Q: What does r2SCAN give for LiNpBe2H8 [#164]?
A: The m*_DOS (electrons) is 0.98 m0, the effective conduction band density of states (300 K) is 2.4e+19 per cm³, the energy separation to the next conduction band of the same spin is 0.00 eV, the absolute energy difference between the majority- and minority-spin conduction band edges is 0.65 eV, the hole effective mass is 39 m0 and the density of states effective mass of holes is 24 m0.

Q: What does r2SCAN+rVV10 give for KNa2NpI6 [#146]?
A: The m*_DOS (electrons) is 19 m0, the effective conduction band density of states (300 K) is 2.1e+21 per cm³, the energy separation to the next conduction band of the same spin is 0.06 eV, the absolute energy difference between the majority- and minority-spin conduction band edges is 0.81 eV, the hole effective mass is 11 m0 and the density of states effective mass of holes is 4.9 m0.

Task: estimate the r2SCAN result for Rb4SrCd3F12 [Im-3m].
Answer: m*_DOS (electrons) 0.52 m0, effective conduction band density of states (300 K) 9.3e+18 per cm³, ΔE to next CB 2.64 eV, hole effective mass 1.2 m0, density of states effective mass of holes 1.1 m0 and N_v at room temperature 3e+19 per cm³

Task: estimate the r2SCAN+rVV10 result for RaMn2Sb2 [I4/mmm].
Answer: m*_DOS (electrons) 1.0 m0, effective conduction band density of states (300 K) 2.6e+19 per cm³, energy separation to the next conduction band of the same spin 0.09 eV, hole effective mass 0.84 m0, density of states effective mass of holes 1.9 m0 and N_v at room temperature 6.7e+19 per cm³

Q: What does r2SCAN+rVV10 give for Ba2CaSb2 [#14]?
A: The m*_DOS (electrons) is 1.7 m0, the effective conduction band density of states (300 K) is 5.7e+19 per cm³, the ΔE to next CB is 0.00 eV, the hole effective mass is 2.7 m0, the density of states effective mass of holes is 5.7 m0 and the N_v at room temperature is 3.4e+20 per cm³.

Q: What does r2SCAN give for Li2Sr3Si2 [#57]?
A: The m*_DOS (electrons) is 0.60 m0, the effective conduction band density of states (300 K) is 1.2e+19 per cm³, the ΔE to next CB is 0.07 eV, the hole effective mass is 0.69 m0, the density of states effective mass of holes is 0.71 m0 and the N_v at room temperature is 1.5e+19 per cm³.

Task: estimate the r2SCAN+rVV10 result for C14H14F6N2O6S2 [#2].
Answer: m*_DOS (electrons) 14 m0, effective conduction band density of states (300 K) 1.3e+21 per cm³, ΔE to next CB 1.42 eV, hole effective mass 10 m0, density of states effective mass of holes 9.5 m0 and N_v at room temperature 7.3e+20 per cm³

Task: estimate the r2SCAN+rVV10 result for Cd3BeTe4 [#121].
Answer: m*_DOS (electrons) 0.13 m0, effective conduction band density of states (300 K) 1.2e+18 per cm³, ΔE to next CB 0.89 eV, hole effective mass 0.55 m0, density of states effective mass of holes 1.1 m0 and N_v at room temperature 3e+19 per cm³

Task: estimate the r2SCAN result for PbFePtO6 [P-3].
Answer: m*_DOS (electrons) 0.97 m0, effective conduction band density of states (300 K) 2.4e+19 per cm³, energy separation to the next conduction band of the same spin 0.62 eV, hole effective mass 5.3 m0, density of states effective mass of holes 14 m0 and N_v at room temperature 1.3e+21 per cm³

Task: estimate the r2SCAN result for Ca2LaSbO6 [#14].
Answer: m*_DOS (electrons) 0.91 m0, effective conduction band density of states (300 K) 2.2e+19 per cm³, ΔE to next CB 0.21 eV, hole effective mass 2.5 m0, density of states effective mass of holes 2.8 m0 and N_v at room temperature 1.2e+20 per cm³

Q: What does r2SCAN+rVV10 give for Sr3CaBr6Cl2 [#12]?
A: The m*_DOS (electrons) is 0.43 m0, the effective conduction band density of states (300 K) is 7.2e+18 per cm³, the ΔE to next CB is 0.03 eV, the hole effective mass is 2.5 m0, the density of states effective mass of holes is 2.8 m0 and the N_v at room temperature is 1.2e+20 per cm³.

Q: What does r2SCAN give for CsIn3 [#119]?
A: The m*_DOS (electrons) is 0.36 m0, the effective conduction band density of states (300 K) is 5.4e+18 per cm³, the ΔE to next CB is 0.41 eV, the hole effective mass is 0.21 m0, the density of states effective mass of holes is 1.3 m0 and the N_v at room temperature is 3.9e+19 per cm³.

Q: What does r2SCAN+rVV10 give for Ba4SiAs4 [#137]?
A: The m*_DOS (electrons) is 0.81 m0, the effective conduction band density of states (300 K) is 1.8e+19 per cm³, the ΔE to next CB is 0.36 eV, the hole effective mass is 0.89 m0, the density of states effective mass of holes is 1.4 m0 and the N_v at room temperature is 4.1e+19 per cm³.

Task: estimate the r2SCAN+rVV10 result for LaAtBr2 [#11].
Answer: m*_DOS (electrons) 11 m0, effective conduction band density of states (300 K) 9.7e+20 per cm³, ΔE to next CB 0.00 eV, hole effective mass 1.5 m0, density of states effective mass of holes 1.6 m0 and N_v at room temperature 5.1e+19 per cm³

Q: What does r2SCAN+U give for CsCeTa2O7 [#123]?
A: The m*_DOS (electrons) is 1.2 m0, the effective conduction band density of states (300 K) is 3.5e+19 per cm³, the energy separation to the next conduction band of the same spin is 0.19 eV, the density of states effective mass of holes is 30 m0, the N_v at room temperature is 4.1e+21 per cm³ and the separation of the two highest valence bands in the VBM spin channel is 1.51 eV.

Q: What does r2SCAN+U give for CoSc2O4 [Fd-3m]?
A: The m*_DOS (electrons) is 12 m0, the effective conduction band density of states (300 K) is 9.9e+20 per cm³, the energy separation to the next conduction band of the same spin is 0.00 eV, the hole effective mass is 3.2 m0, the density of states effective mass of holes is 5.4 m0 and the N_v at room temperature is 3.2e+20 per cm³.